First-principles data

At the PBEsol level, SrAgIn2Sn (space group I4mm) shows a lowest optical phonon at the zone centre (negative if imaginary) of 47.91 cm⁻¹, a resistivity from phonons at 300 K (in the basal plane) of 11.30 μΩ cm, a resistivity from phonons at 300 K (along c) of 59.69 μΩ cm, an electron-phonon coupling constant λ of 0.242 and an electrons' mean free path at 300 K of 18.15 nm.